Computed values

At the PBEsol on HSE06 geometries level, the C-Zr pair (C$_{\mathrm{N}}$–Zr$_{\mathrm{Al}}$) in 2H-AlN (charge -1, spin 1/2, about Cs symmetry, nucleus: N with 4 Al at 1.89 to 1.91 Å, 3.52 Å from the atom with the most spin) shows a ¹⁴N nuclear quadrupole coupling constant of -0.15 MHz and a net unpaired spin inside the atomic Voronoi polyhedron of 0.019 electrons.